Calculated properties

[PBEsol] Li4MgHg2Ge (space group R3m), Ag substituting for Hg (8-fold site), 1 in 8: substitution energy = 0.32 eV
[GW (G₀W₀@PBE)] tetragonal NaTaO₃: theoretical energy band gap = 3.52 eV [experiment: NaTaO3 (perovskite, Pnma): band gap = 4.0 eV (powder, solid-state synthesis at 850 °C)]
[r2SCAN] MoTe₄Br (space group P1̄), free-standing 2D crystal, 1 layer: electron affinity χ = 4.02 eV
[rev-vdW-DF2] Hf₂S₂SeTe (space group P3m1) (remark: doubtful): electronic DOS in a window of about ±0.4 eV centered on the Fermi energy = 0.201 states/eV per atom